## reaction SiH3CH3* → CH3* + SiH3* on Si-terminated CoSi2(111) precovered with 4.0 (Cp) per nm², 1.49 nm² surface supercell
rev-vdW-DF2 results
remark: the layer has a lower arrangement that the search missed; the barrier may be too high, as the path starts above the reactants' lowest state; a structure isn't fully relaxed; the barrier may be too low, as DFT didn't follow the whole path
d_TS(C-Si), breaking bond: 2.82 Å
magnitude of the imaginary frequency at the transition state in the rigid-slab approximation: 152 1/cm
net Bader charge on the adsorbate in the activated complex: -0.48 e
E_ZPE(TS) − E_ZPE(IS): -0.12 eV

## SiCl-elimination step cyclo[C(CH3)(SiCl)CHCHCHCH]* → (MeCp)* + SiCl* on an Si-terminated HfSi(210) slab (cell axes ordered b < c < a)
rev-vdW-DF2 results
remark: a lower path, on which other bonds change too, may exist
d_TS(C-Si), breaking bond: 2.90 Å
magnitude of the imaginary frequency at the transition state in the rigid-slab approximation: 56 1/cm
net Bader charge on the adsorbate in the activated complex: -0.87 e
E_ZPE(TS) − E_ZPE(IS): -0.03 eV